formula	symmetry	case	method	volume [Å³ per atom]
CaHg	Cmcm	-	HSE06	29.2
Ta₃In	P4/mmm	+1.6% uniaxial deformation along [001]	r²SCAN	18.8
Pb₃InO	Pm3̄m	-	HSE06	25.3
La₂CuSi	Amm2	-	SevenNet-0 (machine-learned potential)	25.8